Simulation summary

Q: What does rev-vdW-DF2 give for the surface reaction Mo(NH2)I3(ads) → Mo(NH)I3(ads) + H(ads) on the Mo/N-terminated (001) plane of β-Mo2N (remark: this method puts whole depositions too far uphill; the program warned about an electronic state; close to its periodic image, so may depend on the cell's size)?
A: The reaction energy (each species adsorbed separately) is 0.20 eV.

Q: What does HSE06 (relaxed in HSE06) give for H_i in a-In-Ga-O (In:Ga = 1:1) (mean value over the sites) (remark: a learned potential made the glass; not checked against measurements)?
A: The lowest single-hop barrier (charge +1, the proton moves to another O) is 0.73 eV.

Task: estimate the r2SCAN+rVV10 result for pseudomorphic Cu/Rh(110) (3 ML film) (remark: the slab's magnetism may be an artefact).
Answer: work function 4.54 eV, shortest distance from the first layer to substrate Rh 2.59 Å, Bader charge per atom of the first layer 0.13 e, magnitude of the top layer's Hirshfeld spin moment per atom 0.00 μB and top layer's d-band centre relative to the Fermi level -2.22 eV

Task: estimate the B2GP-PLYP-D3(BJ)//ωB97X-D3(BJ) result for the gas-phase dissociative ionization e⁻ + GeOI → GeO + I⁺ + 2 e⁻ (remark: not checked against measurements).
Answer: thermochemical threshold energy at 0 K 10.46 eV

Task: estimate the r2SCAN+rVV10 on r2SCAN geometries result for the recoil ejection of F from the surface of initially bare W(110), then modified (added F: 10.6 per nm²) (kick along the outward normal to the F atom, which has 2 F-W bonds to the surface and is outermost, 0.85 nm² cell at 0 K) (remark: the same calculation in r2SCAN missed its lab check on differences between elements' cohesive energies).
Answer: frozen-atom removal energy (to take neutral F far away with every atom frozen) 5.40 eV

Q: What does HSE06 on r2SCAN+rVV10 geometries give for wurtzite GaN in which Zn replaces 12.5% of the cations and 4.17% of the N sites are left vacant for charge compensation (no applied stress, one quasirandom Ga42Zn6N46 supercell, lowest-energy route found for polarity inversion of 48 f.u., path unconstrained)?
A: The calculated band gap (at the transition state) is 1.6 eV.

Q: What does ωB97M-V//ωB97X-D3(BJ) give for gaseous Ni(HCOO)Cl?
A: The ground-state spin multiplicity is 3.

Task: estimate the ωB97M-V/SMD//B3LYP-D4 result for H2PO4⁻-mediated hydrolysis of the Si–O linkage in the SiO2 model compound Si(OH)3-OSiH3 under aqueous conditions (associative attack at 1 molar etchant, with 3 more water molecules included explicitly) (remark: this method missed its lab check).
Answer: Gibbs energy barrier at 25 °C (largest rise from the reactants or any minimum reached first) 57.1 kJ/mol, log10 of the Eyring rate per bond in s⁻¹ (25 °C, 1 mol/L of etchant) 2.8 and log10 of the second-order Eyring rate constant per bond in L mol⁻¹ s⁻¹ (25 °C, dilute limit) 2.8

Q: What does RPBE//rev-vdW-DF2 give for the dissociation of adsorbed AlH3 into adsorbed AlH2 and H on the Al/Rh-terminated RhAl(110) surface (remark: this method puts whole depositions too far uphill)?
A: The reaction energy (each species adsorbed separately) is -0.09 eV.

Q: What does binary-encounter-Bethe (BEB) theory on Hartree-Fock orbitals with an ωB97M-V threshold give for gaseous NbOF2 (name: difluorooxoniobium) (remark: not checked against measurements; Hartree-Fock's electronic state may differ from DFT's)?
A: The electron-impact ionization rate coefficient (Maxwellian electrons, kT = 2 eV) is 1e-16 m³/s, the electron-impact ionization rate coefficient (Maxwellian electrons, kT = 3 eV) is 8e-16 m³/s, the electron-impact ionization rate coefficient (Maxwellian electrons, kT = 5 eV) is 5.7e-15 m³/s and the electron-impact ionization rate coefficient (Maxwellian electrons, kT = 10 eV) is 3.5e-14 m³/s.

Task: estimate the DFT (LDA) result for polar orthorhombic (Pca21) Hf0.5Zr0.5O2 with Ba on 3.12% of the cation sites and compensating vacancies on 1.56% of the O sites ((111) film at -3% biaxial strain, one quasi-random Zr16Hf15BaO63 cell, single domain, axis 1 the long one and 3 along the polarization as counted from fluorite) (remark: not checked against measurements).
Answer: elastic constant C11 441 GPa, elastic constant C22 379 GPa, elastic constant C33 336 GPa, elastic constant C23 124 GPa, elastic constant C13 149 GPa and elastic constant C12 192 GPa

Q: What does r2SCAN + a Boltzmann size-effect model give for B2 ScRu (Pm-3m) ((111) top surface, current in that plane and perpendicular to [10-1], single crystal with fully diffuse surfaces) (remark: not checked against measurements; its bulk resistivity comes from a calculation that missed its lab check)?
A: The thin-film resistivity at 295 K (5 nm thick) is 15.8 μΩ cm, the thin-film resistivity at 295 K (10 nm thick) is 11.3 μΩ cm and the thin-film resistivity at 295 K (20 nm thick) is 8.86 μΩ cm.

Q: What does rev-vdW-DF2 give for a substitutional P impurity at a lattice site 4.4 Å beneath the (110) surface of Mo (remark: this method missed its lab check on pure metals)?
A: The substitution energy (P taken from gaseous PH3 minus 3/2 H2, Mo returned to solid Mo) is -0.28 eV.

Q: What does transition-state theory on rev-vdW-DF2//r2SCAN+rVV10 give for MoCl5 adsorbed on a full inhibitor layer of acetylacetone (enol) (bound by Hacac + OH* → C5H7O2* + H2O; 2.0 per nm²), less one molecule per cell, on amorphous TiO2 with 4.1 OH per nm² (1.46 nm² cell, gas at 10 Pa) (remark: not checked against measurements; one patch of a glass that a learned potential made; with estimated vibrations)?
A: The log10 of the equilibrium fractional coverage by the intact molecule, ignoring reactions (400 °C) is -5.9.

Q: What does r2SCAN+rVV10 give for the reaction Si-N + H2 → Si-H + H-N of one molecule with one Si-N bond in a-SiN:H with 20 at.% H (Si44N62H26 model) (single typical site: bond length 1.8 Å, Si under attack with 4 N neighbors, departing N with 3 Si neighbors and angles to the bond of 113° and 140°) (remark: this method missed its lab check on reaction energies; the glass is a bond-switching model)?
A: The reaction energy (from the free gas and the empty glass, negative if favourable) is 1.29 eV.

Q: What does DFT (r2SCAN) give for Al-terminated θ-CuAl2(110) under a thin melt-quenched TiN layer (layer of 44 atoms per nm², mean of 2 samples, cut with its top layer 1.35 Å above the next (Al) layer, termination variant 1, 163 Å² surface cell) (remark: a learned potential made the layer)?
A: The mean Al-N bond length between added atoms and the substrate is 1.97 Å and the mean Al-Ti bond length between added atoms and the substrate is 2.92 Å.

Q: What does r2SCAN + a Boltzmann size-effect model give for LiCu2Ge (Fm-3m) (single-crystalline, (111) top surface, I ∥ [10-1], specularity parameter p = 0 at all surfaces) (remark: not checked against measurements; its bulk resistivity comes from a calculation that missed its lab check)?
A: The thin-film resistivity at 295 K (5 nm thick) is 16.5 μΩ cm, the thin-film resistivity at 295 K (10 nm thick) is 11.8 μΩ cm and the thin-film resistivity at 295 K (20 nm thick) is 9.33 μΩ cm.

Task: estimate the LAK on r2SCAN geometries result for an In atom (bonded to 5 O; 3.33 Å from the defect) at an O vacancy holding one H (charge +1; as H on metal; the missing O was bonded to 4 Zn; nearest metals Zn at 1.8 Å, Zn at 1.8 Å, Zn at 2.4 Å, Zn at 2.9 Å and Zn at 3.1 Å) in a-InZnO (In:Zn = 1:5) (remark: such values missed their lab check, which had only other elements; a learned potential made the glass).
Answer: quadrupole coupling C_Q of ¹¹⁵In 91 MHz

Q: What does DFT-PBEsol give for Ga2O3 (gallia) (C2/m) (β-Ga2O3 structure, b < c < a, β = 104°, uniaxial tensile stress along [100])?
A: The true tensile stress (at 10.4% tensile strain) is 11.4 GPa, the true tensile stress (at 11.2% tensile strain) is 11.2 GPa and the true tensile stress (at 12.5% tensile strain) is 10.1 GPa.

Task: estimate the r2SCAN + transition-state theory with r2SCAN vibrations result for IrSi (iridium monosilicide) (Pnma) (exactly stoichiometric) (remark: this method missed its lab check on diffusion in compounds; the perfect crystal would probably distort at 0 K; a lower path may exist; the crystal distorts easily, so it may depend on the cell; may not be converged with the cell's size).
Answer: Arrhenius activation energy at 300 °C of the net-transport (not tracer) diffusivity of Si (along c) 3.43 eV, log10 of the net-transport (not tracer) diffusivity of Si in cm²/s at 100 °C (along c) -50.4, log10 of the net-transport (not tracer) diffusivity of Si in cm²/s at 300 °C (along c) -34.2, log10 of the net-transport (not tracer) diffusivity of Si in cm²/s at 400 °C (along c) -29.7, prefactor of the net-transport (not tracer) diffusivity of Si (along c) 0.0001 cm²/s and activation volume of the net-transport (not tracer) diffusivity of Si (along c) 1.00 atomic volumes

Task: estimate the r2SCAN+rVV10 result for a freestanding (101)-oriented Hf0.5Zr0.5O2 thin film 8 cation layers thick, cut from the ferroelectric orthorhombic Pca2_1 phase (polar axis c, Hf and Zr in alternate planes, in-plane lattice relaxed, with areas as cut, with 1 × (OH⁻ added on the positive face and H⁺ added on the negative face) per 37 Å² cell) (remark: not checked against measurements).
Answer: spacing between cation layers 7 and 8 (counted from the polarization's positive face) 1.651 Å

Q: What does CCSD(T)//ωB97X-D3(BJ) give for the gas-phase ion-pair formation e⁻ + SiMe2(iPr) → SiMe(iPr)⁺ + CH3⁻ + e⁻ (remark: not checked against measurements)?
A: The thermochemical threshold energy at 0 K is 10.24 eV.

Task: estimate the r2SCAN (VASP) result for Si on As's site at the coherent twin boundary on (111) in BAs (F-43m) (a rotation twin, charge -1) (remark: not checked against measurements; uncertain by about 0.005 eV from the potential step across the fault).
Answer: segregation energy (on the site nearest the fault plane, negative if bound, from the side of the polar fault on which the guest's energy is lower) 0.013 eV and segregation energy (on the lowest site near the fault, negative if bound, from the side of the polar fault on which the guest's energy is lower) -0.006 eV

Task: estimate the DFT (r2SCAN) result for an O atom (bonded to 3 In; 2.88 Å from the defect) at interstitial H (charge -1; as H on metal; nearest metals In at 1.9 Å, In at 2.0 Å, Ga at 3.2 Å, Ga at 3.3 Å and In at 3.3 Å) in a-InGaZnO (In:Ga:Zn = 2:1:1) (remark: not checked against measurements; a learned potential made the glass; usually not the lowest form at this charge; without the cell's charged background, about 0.2 eV higher per unit of positive charge; with the core hole its sign may differ).
Answer: initial-state O 1s binding-energy shift (relative to its element's mean in the defect-free film) -0.61 eV and initial-state O 1s binding-energy shift (relative to the same atom without the defect) -0.02 eV

Task: estimate the rev-vdW-DF2 result for O2(ads) → 2 O(ads) on Cp-covered Rh(111) (1.3 Cp nm⁻²) (1.57 nm² of surface per periodic cell) (remark: this method missed its lab check on clean surfaces' barriers; the clean surface's value is doubtful; the clean surface's cell may differ in width).
Answer: energy of the transition state less that on the clean surface, both relative to the gas -0.16 eV

Task: estimate the dielectric-dependent range-separated hybrid r2SCAN result for F_Se in free-standing monolayer Janus 2H-WSSe (remark: such values missed their lab check).
Answer: transition level above valence band (+1/0) 1.31 eV, transition level below conduction band (+1/0) 1.46 eV, transition level relative to the vacuum level (+1/0) -4.81 eV, transition level above valence band (0/-1) 2.37 eV, transition level below conduction band (0/-1) 0.40 eV and transition level relative to the vacuum level (0/-1) -3.75 eV

Q: What does DFT (r2SCAN) give for substitutional N at the O site in a-InGaZnO with In:Ga:Zn = 1:1:2 (fourfold-coordinated O site, originally 1.92 Å from Ga, 1.94 and 2.03 Å from two Zn, 2.20 Å from In) (remark: a learned potential made the glass; not checked against measurements, and a related check on crystals missed; the RPA puts such levels lower in energy; one site in one model)?
A: The transition level below conduction band (+1/-1) is 0.77 eV.

Task: estimate the PBE0-D3(BJ) result for the gas-phase reaction Os(CO)4 → Os(CO)3 + CO (remark: this method missed its lab check).
Answer: bond dissociation enthalpy at 298 K 206.5 kJ/mol and reaction entropy at 298 K and 1 bar 163 J/(mol K)

Q: What does LDA on r2SCAN+rVV10 geometries give for a nonpolar o-phase (Pbcn) HfO2 (111) film with 5 layers of metal ions and vacuum on both sides (planes indexed using lattice constants 4.9, 5.7, 5.2 Å, after adsorption of 2 H2O on each face of the 48 Å² cell) (remark: not checked against measurements; sensitive to the arrangement of H)?
A: The magnitude of the difference between its faces' vacuum levels is 0.00 eV.

Q: What does vdW-DF2 give for H(ads) on bare RuAl(110), atomic adsorption (coverage of 1.00 × 10¹⁴ cm⁻²) (remark: the same calculation in r2SCAN+rVV10 missed its lab check)?
A: The adsorption energy (negative if bound) is -2.79 eV and the adsorption energy (against half a free H2 molecule) is -0.35 eV.

Task: estimate the rev-vdW-DF2 result for the reaction Al(acac)I2* → Al(acac)I* + I* on Al-terminated θ-CuAl2(001) (acac: acetylacetonate).
Answer: Al-I distance in the transition state (breaking bond) 4.15 Å, magnitude of the transition state's imaginary frequency (rigid slab) 13 cm-1, net Bader charge on the adsorbate in the transition state -2.26 e and zero-point correction to the forward barrier 0.00 eV

Q: What does r2SCAN+rVV10//rev-vdW-DF2 give for the loss of one H atom from adsorbed CH2CHCH2 to the Ir(111) surface, leaving CH2CCH2* and H* (remark: the same calculation in rev-vdW-DF2 missed its lab check)?
A: The activation barrier from the adsorbed reactant is 0.35 eV.